Task: estimate the PBE+D3(BJ) result for a (001)-oriented SnGeO$_4$ surface (P2/c) (7.6 Å thick film).
Answer: E$_{vac}$ − E$_{CBM}$ 6.50 eV

Q: What does PET-OMat-S (machine-learned potential) give for a neutral B interstitial in FeN (I-4m2) (under +2.4% of biaxial strain in the (001) plane, 32-atom cell, Fe-rich)?
A: The energy of formation is 0.83 eV.

Task: estimate the DFT (PBEsol) result for neutral C$_{\mathrm{Si}}$ in Ti$_3$C$_2$Si MAX phase (48 atoms per supercell, pure elements as reference).
Answer: energy of formation 3.13 eV

Q: What does PBE+D3 give for a (110)-oriented film of ZnSe (approximately 10 Å thick, with O on the outermost Se sites)?
A: The calculated direct band gap is 0.553 eV.

Q: What does DFT-LDA give for ZrWO5 (Cc)?
A: The unit-cell parameter a is 13.14 Å, the cell parameter along the b axis is 4.812 Å, the lattice parameter c is 5.525 Å, the volumetric mass density is 7.117 g cm⁻³, the average distance from each atom to its closest neighbor is 1.859 Å and the β angle of the conventional unit cell is 108.5 °.

Task: estimate the DFT (PBEsol) result for Sc$_2$GaIn$_3$N$_6$ (C2/m).
Answer: polycrystalline shear wave velocity 3.916 km/s and Debye temperature (elastic) 572.5 K

Task: estimate the DFT (PBE) result for neutral V$_{\mathrm{C}}$ (site 2 of 4) in TaSi$_3$C$_4$ (P3m1) (calculated in a cell of 32 atoms).
Answer: average outward displacement of the defect's nearest neighbors -0.089 Å and maximum displacement of a host atom from its unrelaxed position 0.332 Å

Q: What does PET-OMat-S (machine-learned potential) give for WGeSi (I4mm)?
A: The shear modulus (VRH average) is 138.2 GPa, the Young's modulus E in the Hill approximation is 333.1 GPa, the C11 is 325.8 GPa, the C12 is 136.8 GPa, the C13 is 91.95 GPa and the C33 is 403.9 GPa.